Relaxed structures from a DFT study of these cases:
- H2O adsorbed on a full inhibitor layer of octylphosphonic acid (bound by OctPO3H2 → PC8H18O3* + ½ H2; 5.4 per nm²) on bare Cu(111)
- the reaction C8H18O3P* + H2O → OctPO3H2 + OH* at a full inhibitor layer of octylphosphonic acid (bound by OctPO3H2 → PC8H18O3* + ½ H2; 5.4 per nm²) on bare Cu(111)

They can include metastable forms and reference structures, such as a clean host or a free molecule. Learned potentials proposed many of the starting structures, and made any amorphous part.

A slab (C64Cu108H146O25P8), relaxed in r2SCAN+rVV10 with the first 54 atoms held:
351
Lattice="13.0813 0 0 -6.5407 11.3288 0 0 0 35" pbc="T T F"
Cu 2.907 0 6
Cu 7.267 0 6
Cu 11.628 0 6
Cu 0.727 1.259 6
Cu 5.087 1.259 6
Cu 9.448 1.259 6
Cu -1.454 2.518 6
Cu 2.907 2.518 6
Cu 7.267 2.518 6
Cu 0.727 3.776 6
Cu 5.087 3.776 6
Cu 9.448 3.776 6
Cu -1.454 5.035 6
Cu 2.907 5.035 6
Cu 7.267 5.035 6
Cu -3.634 6.294 6
Cu 0.727 6.294 6
Cu 5.087 6.294 6
Cu -1.454 7.553 6
Cu 2.907 7.553 6
Cu 7.267 7.553 6
Cu -3.634 8.811 6
Cu 0.727 8.811 6
Cu 5.087 8.811 6
Cu -5.814 10.07 6
Cu -1.453 10.07 6
Cu 2.907 10.07 6
Cu 1.454 0 8.055
Cu 5.814 0 8.055
Cu 10.174 0 8.055
Cu -0.727 1.259 8.055
Cu 3.634 1.259 8.055
Cu 7.994 1.259 8.055
Cu 1.454 2.518 8.055
Cu 5.814 2.518 8.055
Cu 10.174 2.518 8.055
Cu -0.727 3.776 8.055
Cu 3.634 3.776 8.055
Cu 7.994 3.776 8.055
Cu -2.907 5.035 8.055
Cu 1.454 5.035 8.055
Cu 5.814 5.035 8.055
Cu -0.727 6.294 8.055
Cu 3.634 6.294 8.055
Cu 7.994 6.294 8.055
Cu -2.907 7.553 8.055
Cu 1.454 7.553 8.055
Cu 5.814 7.553 8.055
Cu -5.087 8.811 8.055
Cu -0.727 8.811 8.055
Cu 3.634 8.811 8.055
Cu -2.907 10.07 8.055
Cu 1.454 10.07 8.055
Cu 5.814 10.07 8.055
Cu 2.162 1.244 10.055
Cu 10.89 1.249 10.074
Cu -0.029 2.514 10.12
Cu 4.33 2.476 10.097
Cu 8.683 2.532 10.109
Cu 6.524 3.754 10.085
Cu 4.325 5.028 10.103
Cu 8.707 5.02 10.075
Cu -2.164 6.272 10.114
Cu 6.515 6.283 10.12
Cu -0.005 7.529 10.073
Cu 4.344 7.513 10.129
Cu 8.708 7.544 10.091
Cu -2.165 8.797 10.133
Cu 2.19 8.779 10.103
Cu 6.549 8.773 10.101
Cu -4.348 10.032 10.096
Cu -0.009 10.061 10.099
Cu 4.352 10.057 10.052
Cu -2.161 11.305 10.135
Cu 2.165 11.31 10.062
Cu 6.535 11.305 10.089
Cu 6.518 1.258 10.161
Cu 2.144 3.764 10.157
Cu 10.884 3.776 10.167
Cu -0.014 5.002 10.175
Cu 2.179 6.272 10.163
Cu 9.391 1.272 12.021
Cu 5.048 3.753 12.028
Cu 9.439 6.267 12.031
Cu 5.102 8.784 12.035
Cu -3.645 11.28 12.04
Cu 7.287 0.005 12.106
Cu 11.613 0.003 12.072
Cu 0.693 1.229 12.065
Cu 2.866 2.495 12.106
Cu 7.234 5.011 12.072
Cu 0.749 6.274 12.128
Cu -1.43 7.53 12.136
Cu -3.592 8.776 12.147
Cu 0.74 8.791 12.052
Cu 7.272 10.028 12.085
Cu 2.896 10.079 12.069
Cu 5.054 1.26 12.231
Cu 7.197 2.53 12.238
Cu 11.537 2.467 12.151
Cu 9.393 3.786 12.171
Cu 2.866 4.979 12.229
Cu 5.064 6.249 12.201
Cu 7.27 7.495 12.194
Cu 2.92 7.566 12.243
Cu -1.41 10.059 12.215
Cu 0.639 3.716 12.265
Cu -1.491 5.03 12.281
O 2.224 1.109 13.685
O 4.468 10.151 13.676
O 0.176 7.231 13.832
O 1.253 11.124 13.982
O 11.215 1.94 14.105
O 9.154 4.088 14.093
O -3.236 8.287 14.058
O 4.645 1.432 14.212
O 0.387 3.072 14.189
O 5.105 6.056 14.226
O 7.601 7.145 14.163
O -5.779 10.149 14.162
O 6.959 2.853 14.267
O 2.953 4.708 14.256
O -1.436 5.393 14.345
O -0.99 9.962 14.257
O 3.026 8.214 14.397
H 6.832 9.362 14.518
H -4.842 10.124 14.45
P 3.317 0.975 14.766
H 5.455 7.439 14.816
P 4.124 9.183 14.815
H -2.344 10.311 14.811
H 0.199 0.235 14.881
H 9.879 1.852 14.908
H 5.666 3.436 14.938
H 1.538 5.081 14.946
P -0.341 6.287 14.932
P -4.223 7.515 14.929
P 0.292 10.444 14.944
P -0.639 2.28 14.965
P 8.254 3.251 14.981
P 4.197 5.133 15.041
H -2.862 5.795 14.982
H 1.677 8.742 15.037
O 5.439 8.387 15.197
O -3.189 10.772 15.164
O -0.064 0.922 15.54
O 9.039 1.969 15.455
O 4.998 3.893 15.548
O 0.851 5.481 15.555
O -3.522 6.276 15.564
O 1.046 9.248 15.628
H 2.124 2.56 16.04
H 3.018 10.871 16.025
H 5.855 0.952 16.064
H -1.647 7.896 16.073
H -1.859 3.846 16.197
H 7.247 4.977 16.212
H -5.177 9.332 16.22
C 2.858 1.793 16.305
H 3.023 6.728 16.278
C 3.806 10.157 16.278
C 6.49 0.125 16.382
C -0.875 7.193 16.387
C -4.602 8.435 16.439
H 4.722 10.742 16.422
C -1.123 3.095 16.495
C 7.873 4.127 16.502
H 3.753 2.327 16.634
C 3.732 5.951 16.567
H -0.005 7.794 16.648
H 7.455 0.56 16.658
H -0.245 3.653 16.835
H 8.819 4.555 16.837
H -3.641 8.797 16.818
H 4.632 6.458 16.934
H 1.48 0.309 17.086
H 6.861 7.167 17.1
H 10.555 1.635 17.263
H 6.329 2.831 17.3
H 2.316 4.477 17.27
H 2.618 8.695 17.323
H -1.587 10.204 17.258
C 2.341 0.885 17.428
H -2.154 5.744 17.369
C 7.746 7.655 17.522
C 3.459 9.358 17.532
C 11.409 2.213 17.621
C 7.23 3.343 17.642
C -1.302 6.381 17.607
C -0.644 10.677 17.556
H 3.113 0.159 17.7
C 3.136 5.079 17.668
H 4.305 8.72 17.812
H 0.033 9.862 17.832
H 12.172 1.493 17.934
H -0.482 5.722 17.916
H 8.388 6.859 17.913
H 7.924 2.57 17.993
H 3.892 4.38 18.044
H 6.651 9.36 18.233
H 1.209 2.459 18.355
H 6.188 5.054 18.411
H 1.862 6.64 18.398
H -2.409 8.039 18.416
H 2.332 10.985 18.367
H 4.984 1.055 18.497
H 10.234 3.798 18.475
C 7.324 8.594 18.644
C 1.943 1.699 18.653
C 3.088 10.26 18.7
C 5.659 0.234 18.769
C 10.975 3.062 18.813
C 6.865 4.277 18.792
C 2.61 5.946 18.804
C -1.679 7.298 18.765
H 2.814 2.26 19.02
H -4.875 9.139 19.008
H 3.961 10.852 19.002
H 6.603 0.712 19.06
H 7.765 4.808 19.132
H -0.8 7.874 19.081
H -1.251 3.65 19.173
H 3.424 6.574 19.19
H 0.476 0.326 19.436
H 5.758 7.358 19.451
H 9.512 1.703 19.62
H 5.326 3.031 19.628
H 1.158 4.557 19.57
H -3.127 5.964 19.622
H 1.665 8.911 19.577
H -2.377 10.292 19.649
C 1.359 0.872 19.793
C 6.648 7.893 19.81
C 1.992 5.161 19.95
C 2.547 9.484 19.892
C 10.381 2.273 19.973
C 6.21 3.58 19.975
C -2.266 6.557 19.957
C -1.456 10.805 19.956
H 2.081 0.104 20.101
H 7.32 7.122 20.207
H 3.288 8.74 20.212
H 11.107 1.529 20.327
H 2.725 4.447 20.347
H -1.535 5.832 20.34
H -0.758 10.011 20.252
H 6.894 2.822 20.38
H 5.563 9.603 20.54
H 0.267 2.5 20.669
H 5.111 5.29 20.674
H 0.769 6.776 20.676
H -3.412 8.222 20.691
H 1.456 11.128 20.748
H 4.099 1.163 20.846
H 9.244 3.915 20.767
C 6.256 8.844 20.93
C 0.978 1.73 20.994
C 9.959 3.167 21.133
C 5.795 4.536 21.085
C 1.497 6.058 21.076
C -2.703 7.481 21.084
C 2.181 10.369 21.073
C 4.793 0.37 21.152
H 1.866 2.277 21.341
H 7.146 9.395 21.26
H 6.674 5.092 21.436
H 2.335 6.661 21.45
H -1.839 8.056 21.441
H 3.07 10.927 21.395
H 5.714 0.884 21.456
H 10.829 3.738 21.485
H 12.565 0.418 21.828
H 4.725 7.603 21.797
H 4.256 3.282 21.918
H 0.019 4.709 21.865
H 8.867 6.184 21.895
H 0.704 9.064 21.941
H 8.458 1.865 21.967
H -3.247 10.435 22.037
C 5.625 8.142 22.123
C 0.376 0.962 22.164
C 0.871 5.295 22.233
C 9.339 2.423 22.309
C 5.13 3.847 22.269
C -3.342 6.747 22.254
C 1.609 9.601 22.256
C -2.331 10.957 22.345
H 1.083 0.196 22.506
H 6.314 7.373 22.493
H 1.592 4.561 22.617
H -2.642 5.997 22.64
H 2.322 8.826 22.565
H 10.045 1.67 22.682
H 5.817 3.102 22.691
H -1.634 10.171 22.663
H 4.007 5.551 22.932
H 4.576 9.853 22.886
H -0.689 2.641 22.967
H -0.301 6.932 22.978
H -4.465 8.423 22.992
H 8.24 4.106 23.063
H 0.584 11.272 23.127
H 3.217 1.331 23.189
C 0.004 1.873 23.328
C 5.267 9.088 23.26
C 8.936 3.35 23.448
C 4.695 4.813 23.362
C 0.413 6.197 23.37
C -3.77 7.67 23.386
C 1.284 10.491 23.447
C 3.9 0.541 23.523
H 6.169 9.627 23.572
H 0.9 2.413 23.658
H 5.566 5.382 23.705
H 1.269 6.777 23.733
H -2.896 8.228 23.743
H 4.819 1.053 23.833
H 9.819 3.904 23.787
H 2.194 11.017 23.759
H 11.556 0.617 24.219
H 3.143 3.576 24.24
H -1.087 4.863 24.192
H 7.777 6.384 24.222
H 3.749 7.835 24.178
H 7.399 2.095 24.327
H -0.212 9.201 24.344
H -4.168 10.623 24.428
C -0.615 1.146 24.513
C -0.217 5.435 24.527
C 4.653 8.384 24.462
C 8.302 2.632 24.63
C 4.033 4.129 24.55
C 8.664 6.934 24.55
C 0.699 9.734 24.63
C -3.247 11.139 24.713
H 0.074 0.407 24.928
H 5.351 7.661 24.891
H 4.714 3.415 25.022
H 0.492 4.725 24.961
H 9.354 6.208 24.987
H 1.406 8.992 25.009
H 8.989 1.898 25.06
H -2.558 10.386 25.104
H 4.38 9.093 25.246
H -0.878 1.843 25.312
H 3.728 4.853 25.309
H -0.546 6.109 25.321
H 8.356 7.623 25.34
H 8.024 3.333 25.42
H 3.054 0.499 25.526
H 0.448 10.408 25.452

A slab (C64Cu108H146O25P8), relaxed in r2SCAN+rVV10 with the first 54 atoms held:
351
Lattice="13.0813 0 0 -6.5407 11.3288 0 0 0 35" pbc="T T F"
Cu 2.907 0 6
Cu 7.267 0 6
Cu 11.628 0 6
Cu 0.727 1.259 6
Cu 5.087 1.259 6
Cu 9.448 1.259 6
Cu -1.454 2.518 6
Cu 2.907 2.518 6
Cu 7.267 2.518 6
Cu 0.727 3.776 6
Cu 5.087 3.776 6
Cu 9.448 3.776 6
Cu -1.454 5.035 6
Cu 2.907 5.035 6
Cu 7.267 5.035 6
Cu -3.634 6.294 6
Cu 0.727 6.294 6
Cu 5.087 6.294 6
Cu -1.454 7.553 6
Cu 2.907 7.553 6
Cu 7.267 7.553 6
Cu -3.634 8.811 6
Cu 0.727 8.811 6
Cu 5.087 8.811 6
Cu -5.814 10.07 6
Cu -1.453 10.07 6
Cu 2.907 10.07 6
Cu 1.454 0 8.055
Cu 5.814 0 8.055
Cu 10.174 0 8.055
Cu -0.727 1.259 8.055
Cu 3.634 1.259 8.055
Cu 7.994 1.259 8.055
Cu 1.454 2.518 8.055
Cu 5.814 2.518 8.055
Cu 10.174 2.518 8.055
Cu -0.727 3.776 8.055
Cu 3.634 3.776 8.055
Cu 7.994 3.776 8.055
Cu -2.907 5.035 8.055
Cu 1.454 5.035 8.055
Cu 5.814 5.035 8.055
Cu -0.727 6.294 8.055
Cu 3.634 6.294 8.055
Cu 7.994 6.294 8.055
Cu -2.907 7.553 8.055
Cu 1.454 7.553 8.055
Cu 5.814 7.553 8.055
Cu -5.087 8.811 8.055
Cu -0.727 8.811 8.055
Cu 3.634 8.811 8.055
Cu -2.907 10.07 8.055
Cu 1.454 10.07 8.055
Cu 5.814 10.07 8.055
Cu 2.191 1.238 10.093
Cu 6.524 1.22 10.122
Cu 10.889 1.241 10.142
Cu -0.014 2.514 10.09
Cu 4.359 2.499 10.05
Cu 8.703 2.466 10.107
Cu 2.181 3.775 10.117
Cu 6.554 3.759 10.1
Cu 10.907 3.751 10.081
Cu -0.013 5.012 10.102
Cu 4.344 5.03 10.085
Cu 8.718 5.03 10.08
Cu -2.176 6.283 10.1
Cu 2.174 6.272 10.133
Cu 6.544 6.26 10.072
Cu -0.007 7.548 10.091
Cu 8.726 7.531 10.109
Cu 4.331 7.558 10.126
Cu 2.161 8.794 10.088
Cu 6.508 8.798 10.119
Cu 4.36 10.06 10.102
Cu 2.143 11.321 10.108
Cu 6.526 11.313 10.073
Cu -2.2 8.791 10.155
Cu -0.031 10.045 10.173
Cu -4.379 10.057 10.152
Cu -2.205 11.281 10.151
Cu 0.726 1.262 12.026
Cu 9.444 3.713 12.01
Cu 5.091 3.777 12.029
Cu 5.112 6.289 12.041
Cu 2.903 10.071 12.04
Cu 11.646 -0.001 12.143
Cu 5.054 1.226 12.077
Cu 2.897 2.525 12.075
Cu 7.259 2.489 12.129
Cu 0.746 3.772 12.129
Cu -1.488 4.994 12.116
Cu 7.308 5.013 12.147
Cu 0.674 6.239 12.092
Cu -3.609 6.287 12.129
Cu -1.422 7.537 12.138
Cu 7.25 7.535 12.057
Cu 7.228 10.053 12.137
Cu 2.848 0.004 12.241
Cu 9.446 1.219 12.201
Cu 11.626 2.503 12.168
Cu 2.938 5.055 12.212
Cu 2.851 7.541 12.17
Cu -3.699 8.775 12.176
Cu 0.735 8.802 12.154
Cu 5.011 8.798 12.221
Cu 0.684 11.264 12.217
Cu -1.522 10.026 12.276
O 4.197 2.433 13.704
O 5.463 6.621 13.915
O 1.781 8.031 13.925
O 6.533 10.806 13.896
O -2.935 5.543 13.954
O 9.663 0.748 14.117
O 6.902 2.389 14.111
O 0.904 3.734 14.075
O 7.728 4.932 14.133
O -0.421 6.855 14.098
O -1.402 2.674 14.165
O 3.414 5.155 14.25
O -4.05 8.696 14.17
O 0.772 11.132 14.244
H 6.697 1.45 14.314
O 4.619 9.231 14.264
O 2.593 0.64 14.396
H 6.126 2.904 14.388
O -1.776 9.781 14.353
H 10.341 3.06 14.743
P 9.088 4.89 14.838
P 3.71 1.557 14.877
P -0.124 3.027 14.934
H 6.557 4.722 14.904
H 2.207 5.57 14.942
P 4.685 5.743 14.871
P 0.834 7.289 14.882
H 7.697 8.69 14.851
P 5.85 9.872 14.906
P 8.616 0.083 14.999
H 1.162 1.238 14.984
H -1.678 7.177 14.98
H 3.346 9.65 15.005
H -1.505 11.164 14.986
P -2.859 8.987 15.088
O 9.506 3.431 15.191
O 5.619 4.554 15.326
O 4.941 0.744 15.427
O 6.847 8.768 15.401
O 1.517 6.049 15.526
O 0.517 1.739 15.558
O -2.279 7.647 15.637
O 2.67 10.097 15.609
H 2.54 3.296 15.969
H -1.195 4.801 16.039
H 11.317 0.249 16.134
H 3.634 7.462 16.087
H -0.203 9.048 16.115
H 7.734 1.934 16.192
H 8.222 6.558 16.237
C 3.302 2.583 16.288
H -4.114 10.565 16.292
C -0.557 3.98 16.384
C 8.813 5.659 16.436
C 4.351 6.684 16.36
C 0.477 8.234 16.367
C 5.472 10.779 16.408
C 8.263 1.03 16.49
H 4.213 3.158 16.479
H 5.299 7.194 16.567
H 1.429 8.705 16.619
C -3.389 9.809 16.597
H 0.366 4.448 16.733
H 6.409 11.278 16.662
H -3.312 6.002 16.832
H 9.227 1.365 16.884
H 7.226 4.283 17.033
H -2.515 10.353 16.972
H 0.078 11.099 17.109
H 10.941 2.721 17.153
H 2.042 1.158 17.311
H 2.982 5.328 17.331
H -0.9 6.825 17.294
H -4.838 8.389 17.345
H 4.087 9.416 17.367
C 2.884 1.814 17.541
C -1.214 3.186 17.508
C 8.108 4.766 17.463
C 7.482 0.269 17.559
C 3.879 5.9 17.58
C -0.014 7.406 17.558
C 4.976 9.993 17.619
C -3.963 8.932 17.709
H -0.55 2.37 17.813
H 8.785 3.96 17.767
H 0.76 6.685 17.839
H 3.709 1.172 17.869
H 4.649 5.176 17.872
H 5.746 9.28 17.936
H -3.225 8.184 18.016
H 1.57 10.811 17.99
H 6.319 1.951 18.214
H 1.721 3.446 18.325
H 10.481 0.374 18.403
H -2.189 4.884 18.399
H 6.976 6.359 18.355
H 2.846 7.582 18.425
H -1.066 9.059 18.444
H -5.106 10.53 18.575
C 6.992 1.204 18.658
C 2.478 2.736 18.684
C -1.516 4.074 18.706
C 7.689 5.587 18.677
C 3.568 6.822 18.753
C -0.344 8.292 18.752
C 4.639 10.939 18.769
C -4.371 9.784 18.904
H 3.338 3.342 18.993
H -0.59 4.568 19.031
H 4.473 7.373 19.038
H 12.082 0.157 19.077
H 7.842 1.769 19.064
H 8.562 6.134 19.06
H 0.556 8.84 19.063
H -3.503 10.358 19.258
H 6.193 4.233 19.441
H -1.106 11.237 19.387
H 10.038 2.812 19.543
H 1.053 1.391 19.566
H -1.813 6.984 19.623
H 3.15 9.662 19.639
H 2.101 5.546 19.668
H 7.258 8.414 19.704
C 6.28 0.481 19.792
C 7.074 4.775 19.808
C 1.924 1.981 19.884
C 10.951 3.325 19.876
C -0.91 7.523 19.938
C 3.006 6.092 19.964
C 4.018 10.246 19.972
H 7.785 4.005 20.133
C -4.958 8.988 20.059
H 2.667 1.253 20.234
H -1.445 2.532 20.202
H 0.42 11.068 20.23
H 3.723 5.328 20.296
H -0.195 6.751 20.252
H -4.226 8.245 20.405
H 4.727 9.519 20.389
H 5.068 2.13 20.461
H 9.428 0.623 20.63
H 0.798 3.631 20.687
H 9.936 5.022 20.719
H 5.965 6.403 20.672
H 1.971 7.784 20.791
H -1.947 9.199 20.79
C 5.783 1.412 20.887
H -6.098 10.62 20.867
C 1.523 2.885 21.04
C 6.686 5.642 20.999
C 10.624 4.234 21.051
C 2.678 7.015 21.128
C -1.246 8.421 21.12
C 3.575 11.212 21.063
C -5.382 9.869 21.225
H 6.624 2.013 21.257
H 7.57 6.199 21.34
H 10.981 0.455 21.422
H 2.399 3.457 21.371
H -1.544 4.753 21.371
H 3.584 7.556 21.431
H -0.342 8.955 21.441
H -4.514 10.436 21.587
H 4.274 0.104 21.699
H 5.209 4.319 21.843
H 0.035 1.59 21.903
H 9.107 2.977 21.912
H 2.032 9.956 21.878
H 1.174 5.77 22.035
H -2.748 7.146 21.99
H 6.213 8.532 22.022
C 5.135 0.684 22.057
C 0.933 2.134 22.225
C 10.017 3.5 22.236
C 6.099 4.87 22.172
C 2.895 10.528 22.241
C 2.093 6.292 22.333
C -1.845 7.684 22.309
C 7.079 9.102 22.384
H 6.817 4.107 22.501
H -0.698 11.277 22.461
H 1.642 1.367 22.56
H 10.707 2.715 22.569
H 2.788 5.507 22.66
H -1.144 6.912 22.654
H 3.579 9.79 22.679
H 3.974 2.345 22.769
H 7.794 8.356 22.754
H 8.299 0.907 22.874
H 5.033 6.533 23.009
H -0.115 3.816 23.054
H 9.002 5.2 23.063
H -2.886 9.381 23.105
H 5.949 10.759 23.146
C 4.689 1.618 23.173
H 1.107 8.005 23.167
C 8.978 0.17 23.321
C 0.583 3.042 23.396
C 9.685 4.414 23.407
C 5.737 5.765 23.35
H 5.551 2.205 23.511
C 1.79 7.217 23.503
C -2.194 8.611 23.465
C 6.644 10.003 23.531
H 9.842 0.739 23.681
H 1.485 3.575 23.718
H -2.485 4.931 23.729
H 6.632 6.306 23.676
H 2.712 7.73 23.804
H -1.29 9.146 23.78
H -5.567 10.559 23.9
H 3.195 0.313 24.056
H 4.235 4.472 24.238
H 0.86 10.273 24.168
H -0.929 1.763 24.286
H 8.155 3.154 24.292
H 5.107 8.705 24.343
C 4.069 0.896 24.361
H 0.261 5.991 24.434
H -3.722 7.37 24.379
C 5.138 5.014 24.531
C 1.75 10.818 24.496
C -0.019 2.296 24.579
C 9.068 3.679 24.589
C 1.191 6.5 24.704
C -2.805 7.895 24.661
C 5.994 9.249 24.682
H 4.782 0.202 24.813
H 5.844 4.281 24.931
H 0.68 1.554 24.972
H 9.757 2.932 24.99
H 2.415 10.098 24.978
H 3.748 1.599 25.133
H 1.877 5.743 25.093
H -2.116 7.153 25.071
H 6.683 8.515 25.11
H 7.977 0.215 25.251
H 4.871 5.696 25.342
H -0.279 2.977 25.392
H 8.81 4.366 25.398
H 0.967 7.196 25.515
H -3.055 8.596 25.461
H 5.686 9.926 25.481
